Simulation summary

r2SCAN meta-GGA run on Ni-Cu compound NiCu (No. 166), (01-12)-oriented surface, NiCu termination above NiCu finished: isotropic part of the surface stress tensor (positive for tension) = 1.6 N/m
r2SCAN meta-GGA run on Ce-Cd compound CeCd (No. 123), (211)-oriented surface, CeCd termination above CeCd finished: isotropic part of the surface stress tensor (positive for tension) = 0.8 N/m
r2SCAN meta-GGA run on Mn-Co-Ga compound MnCoGa2 (No. 123), (001)-oriented surface, half a layer of Mn termination above Ga finished: isotropic part of the surface stress tensor (positive for tension) = -0.9 N/m
r2SCAN meta-GGA run on strontium sulfide SrS2 (No. 140), (112)-oriented surface, half a layer of Sr2S2 termination above S finished: isotropic part of the surface stress tensor (positive for tension) = 0.9 N/m
r2SCAN meta-GGA run on Sn3P2O8 (No. 14), (001)-oriented surface, Sn termination above O finished: isotropic part of the surface stress tensor (positive for tension) = -0.1 N/m
r2SCAN+rVV10 run on praseodymium ruthenium bromide Pr6RuBr10 (No. 2), (001)-oriented surface, Br termination above Br, Br and Pr (remark: 4f levels left out) finished: isotropic part of the surface stress tensor (positive for tension) = 0.1 N/m
r2SCAN meta-GGA run on ruthenium molybdenum sulfide RuMo2S4 (No. 2), (010)-oriented surface, S termination above MoS finished: isotropic part of the surface stress tensor (positive for tension) = 0.2 N/m
r2SCAN meta-GGA run on barium rhodium nitride BaRhN (No. 131), (101)-oriented surface, half a layer of Rh termination above Ba finished: isotropic part of the surface stress tensor (positive for tension) = 1.0 N/m
r2SCAN+rVV10 run on PtPS4 (P-1), (01-1) surface, ending in S over S and 2 S finished: isotropic part of the surface stress tensor (positive for tension) = 0.1 N/m
r2SCAN meta-GGA run on europium aluminum germanide EuAl2Ge2 (No. 164), (10-11)-oriented surface, Al termination above Ge finished: isotropic part of the surface stress tensor (positive for tension) = 0.0 N/m
r2SCAN meta-GGA run on Gd-Fe-Al compound GdFe4Al8 (No. 139), (110)-oriented surface, half a layer of Fe termination above 2 Al finished: isotropic part of the surface stress tensor (positive for tension) = 0.6 N/m
r2SCAN meta-GGA run on Ni-Pd compound NiPd2 (No. 139), (103)-oriented surface, NiPd2 termination above NiPd2 finished: isotropic part of the surface stress tensor (positive for tension) = 1.9 N/m
r2SCAN meta-GGA run on Pr-Ni-In compound Pr11Ni4In9 (No. 65), (100)-oriented surface, 2 Pr termination above Pr finished: isotropic part of the surface stress tensor (positive for tension) = 0.2 N/m
r2SCAN+rVV10 run on La-Mg-Bi compound La3MgBi5 (No. 193), (10-10)-oriented surface, La termination above Bi finished: isotropic part of the surface stress tensor (positive for tension) = 1.1 N/m
r2SCAN meta-GGA run on cubic HoH2, (110)-oriented surface, HoH2 termination above HoH2 finished: isotropic part of the surface stress tensor (positive for tension) = 0.6 N/m
r2SCAN meta-GGA run on L21 SnTiCo2, (110)-oriented surface, SnTiCo2 termination above SnTiCo2 finished: isotropic part of the surface stress tensor (positive for tension) = 2.7 N/m
r2SCAN meta-GGA run on trirutile-type TiLi2F6, (101)-oriented surface, LiF termination above F finished: isotropic part of the surface stress tensor (positive for tension) = -0.2 N/m
r2SCAN meta-GGA run on cubic WMgPb2O6, (110)-oriented surface, 2 O termination above Pb2MgWO2 finished: isotropic part of the surface stress tensor (positive for tension) = 0.4 N/m
r2SCAN+rVV10 run on OsK2COBr5 (No. 62), (011)-oriented surface, O termination above KBr finished: isotropic part of the surface stress tensor (positive for tension) = 0.2 N/m
r2SCAN meta-GGA run on α-V2C, (111)-oriented surface, V termination above V and V finished: isotropic part of the surface stress tensor (positive for tension) = 1.2 N/m
r2SCAN meta-GGA run on epsilon-TiO, (10-11)-oriented surface, O termination above Ti finished: isotropic part of the surface stress tensor (positive for tension) = 2.3 N/m
r2SCAN meta-GGA run on Sc-Pd-Cu compound Sc4Pd3Cu (No. 123), (110)-oriented surface, Sc4Pd3Cu termination above Sc4Pd3Cu finished: isotropic part of the surface stress tensor (positive for tension) = 1.4 N/m
r2SCAN meta-GGA run on Sc6CP2Se3 (C2/m), (100) surface, ending in ScPSe over Sc finished: isotropic part of the surface stress tensor (positive for tension) = 1.7 N/m
r2SCAN+rVV10 run on magnesium zinc telluride MgZnTe2 (No. 160), (11-20)-oriented surface, MgZnTe2 termination above MgZnTe2 finished: isotropic part of the surface stress tensor (positive for tension) = 0.4 N/m
r2SCAN meta-GGA run on La-Ag-In compound La3Ag2In4 (No. 12), (001)-oriented surface, In termination above La finished: isotropic part of the surface stress tensor (positive for tension) = 1.2 N/m
r2SCAN meta-GGA run on La-Au compound La2Au (No. 62), (100)-oriented surface, half a layer of La termination above La finished: isotropic part of the surface stress tensor (positive for tension) = 1.3 N/m
r2SCAN meta-GGA run on Sr2Cu2O5 (Pbam), (110) surface, ending in O over Cu finished: isotropic part of the surface stress tensor (positive for tension) = 1.0 N/m
r2SCAN meta-GGA run on LaCo2Ge2 (I4/mmm), (101) surface, ending in half a plane of La over Co finished: isotropic part of the surface stress tensor (positive for tension) = 0.4 N/m
r2SCAN+rVV10 run on Sr3Te2Se (No. 164), (10-12)-oriented surface, Sr3Te2Se termination above Sr3Te2Se finished: isotropic part of the surface stress tensor (positive for tension) = 0.7 N/m
r2SCAN meta-GGA run on zirconium titanium nitride Zr2Ti2N3 (No. 12), (31-1)-oriented surface, Ti termination above Zr2N3 finished: isotropic part of the surface stress tensor (positive for tension) = 3.2 N/m
r2SCAN meta-GGA run on Heusler MnNi2Sb (No. 225), (111)-oriented surface, half a layer of Sb termination above Ni finished: isotropic part of the surface stress tensor (positive for tension) = 2.5 N/m
r2SCAN meta-GGA run on U-Mn compound UMn2 (No. 227), (100)-oriented surface, half a layer of Mn termination above U finished: isotropic part of the surface stress tensor (positive for tension) = 0.5 N/m